{"formula": "hexagonal GeSn", "sg": "P-6m2", "case": "+1% isotropic strain within the (11-20) plane", "xc": "DFT (PBEsol)", "lattice constant a [angstrom]": 4.332, "cell length c [angstrom]": 7.176, "ρ [g/cm³]": 5.492, "average nearest-neighbor distance ⟨dNN⟩ [angstrom]": 2.571, "shortest Sn–X distance (X in the first shell) [angstrom]": 2.651, "maximum distance from Sn to its first-shell neighbors [angstrom]": 2.858}
{"formula": "tetragonal titanium dioxide (TiO2)", "sg": "I41/amd", "case": "at the lattice parameters of HfO2", "xc": "DFT (PBE)", "minimum optical phonon frequency ω_min at the Γ point (imaginary modes negative) [1/cm]": -296.1, "average electronic part of the relative permittivity": 7.210, "n_avg (long-wavelength limit, mean over directions)": 2.685, "observed": "unstrained TiO2 (anatase, I41/amd): refractive index 2.55 (powder); unstrained TiO2 (rutile, P42/mnm): electronic permittivity 7.33 (low temperature)"}
{"formula": "NaAuBr2", "sg": "R-3m", "case": "at 1 GPa", "xc": "DFT (PBEsol)", "V/N [Å3/atom]": 23.7}
{"formula": "trigonal CoFeNi2", "sg": "P-3m1", "xc": "DFT (r2SCAN)", "magnetization M [Bohr magnetons per atom]": 1.52}